First-principles data

- o-Hf0.5Zr0.5O2(100) on a-SiO2, O atom (bonded to 1 Si at 1.60 Å and 1 Hf at 2.03 Å with an angle of 100°; 4.4 Å from the defect's centre; 0.7 Å into the amorphous SiO2 from the interface) at an O vacancy (charge 0; 0.6 Å into the amorphous SiO2 from the interface) in a stack: HSE06 ΔSCF (remark: atoms' shifts narrowly missed their lab check; one small model of the interface; the alloy is an ordered stand-in; includes a wider rearrangement of the stack) defect-induced shift in the O 1s binding energy of the same atom 0.01 eV
- amorphous Ga2O3, O atom (of a hydroxyl; neighbours Ga at 1.96 Å (which has 5 O), Ga at 2.05 Å (6 O), Ga at 2.14 Å (5 O); H at 0.992 Å; 0.99 Å from the defect) at interstitial H (charge +1; as a hydroxyl; nearest metals Ga at 2.4 Å, Ga at 2.4 Å, Ga at 2.5 Å, Ga at 2.5 Å and Ga at 2.6 Å): LAK ΔSCF on r²SCAN geometries (remark: a learned potential made the glass; without the cell's charged background, about 0.2 eV higher per unit of positive charge) O 1s core-level binding energy shift relative to the O average in the defect-free film 1.20 eV
- compressively strained SiO2/Si(001) (1.5% biaxial), O atom (bonded to 2 Si at 1.63 to 1.72 Å with an angle of 135°; 2.9 Å from the defect's centre; 0.5 Å into the Si from the interface) at a Si vacancy (charge -2; 2.1 Å into the Si from the interface) in a stack: r²SCAN ΔSCF on HSE06 geometries (remark: atoms' shifts narrowly missed their lab check; one small model of the interface) defect-induced shift in the O 1s binding energy of the same atom -1.44 eV
- amorphous Ga-Zn mixed oxide with a molar Ga-to-Zn ratio of 1:1, O atom (neighbours Ga at 1.84 Å (which has 4 O), Zn at 1.92 Å (3 O), Zn at 1.93 Å (4 O); 2.82 Å from the defect) at an O vacancy holding one H (charge -1; as H on metal; the missing O was bonded to 1 Ga and 3 Zn; nearest metals Zn at 1.7 Å, Zn at 1.9 Å, Ga at 2.2 Å, Zn at 2.6 Å and Ga at 3.2 Å): LAK ΔSCF on r²SCAN geometries (remark: not checked against measurements; a learned potential made the glass; metals trap two of the electrons; without the cell's charged background, about 0.2 eV higher per unit of positive charge) O 1s core-level binding energy shift relative to the O average in the defect-free film -0.47 eV
- amorphous Si3N4 (F: 4.3 nm⁻², NH: 4.3 nm⁻²), O atom (in O2; bonded to O) of reacted O3 (split into O (on N) and O2 (on Si)), 0.86 nm⁻² coverage: HSE06 ΔSCF on r²SCAN+rVV10 geometries (remark: not checked against measurements; one small patch, and a learned potential made the glass; the surface is metastable, as it has a lower form; other products may be lower; less sure, as electrons probably drifted into a level that the hole pulls down) O 1s chemical shift relative to O with 2 O neighbors in gas-phase O3 -10.94 eV
- hydroxylated monoclinic (-111) HfO2 with surface densities of 2.3 × 10¹⁴ cm⁻² terminal OH, 2.3 × 10¹⁴ cm⁻² bridging OH and 2.3 × 10¹⁴ cm⁻² H2O, O atom (bonded to Ru; one of 2 alike) of intact adsorbed RuO4, 0.76 nm⁻² coverage: r²SCAN ΔSCF on r²SCAN+rVV10 geometries (remark: not checked against measurements; a bond of the surface opens; less sure, as electrons probably drifted into a level that the hole pulls down) O 1s core-level shift (CLS) from the line of O bound to Ru in gas-phase RuO4 -3.31 eV, O 1s BE shift due to final-state effects, referenced to O bound to Ru in RuO4 vapor -2.47 eV